Calculated properties

Compound  Symmetry  Case  Functional  Result
4H-GeC  P63mc  neutral Ge vacancy (site 2 of 2), 32-atom cell  DFT-r2SCAN  M_tot per cell 0.000 μ_B; largest local spin magnetic moment μ_spin 0.437 μ_B
Na3Cu3P2Se7S  No. 1  -  DFT-r2SCAN  energy of mixing ΔE_mix (reference states: Na3Cu3P2S8 and Na3Cu3P2Se8, both in space group P1) -0.810 meV per atom
LaOs2B2  Fddd  neutral Xe interstitial, 30-atom cell  r2SCAN+SOC  density of states N(E) averaged over approximately E_F ± 0.4 eV 0.322 states/eV per atom
Ga  No. 63  -  WC  density of states N(E) averaged over approximately E_F ± 0.2 eV 0.356 states/eV per atom; mean magnitude of the group velocity on the Fermi surface 13.42 10⁵ m/s
Hf2Ti3CN4  No. 107  -  HISS  density of states N(E) averaged over approximately E_F ± 0.4 eV 0.291 states/eV per atom
Zn4Si3GeO12  No. 146  -  DFT-r2SCAN  average volume per atom 8.6 A^3/atom
Rh5NiIn6  No. 10  V_Rh (q = 0) (site 2 of 3), 24-atom supercell  DFT-HSE06  density of states N(E) averaged over approximately E_F ± 0.4 eV 0.332 states/eV per atom
KCaAs  P4/nmm  neutral K interstitial, 24-atom cell  DFT-HSE06  calculated max. energy gap near E_F 1.949 eV; calculated energy of the lowest unoccupied state relative to the highest occupied state 0.000 eV